| compound | system | method | remark | d(Ga–O) at the TS (bond formed) [Å] | d(C–O) at the TS (bond formed) [Å] | transition-state interatomic distance of the Ga–C bond broken in the reaction [Å] | lower bound on the imaginary frequency of the transition state [cm-1] |
|---|---|---|---|---|---|---|---|
| α-cristobalite SiO<sub>2</sub>(101) with single silanols (one OH per surface Si) at 4.9 per nm² | reaction O-GaMe2* + O3 → O-GaMe(OOOMe)* (oxidant's insertion; following O-H* + GaMe3 → O-GaMe2* + CH4; the grafted Ga is bonded to one O and one OH of the surface), 1.63 nm² cell | r2SCAN+rVV10 | the saddle covers only a later part of the step; the saddle may be that of another motion | 1.88 | 2.86 | 3.06 | 52 |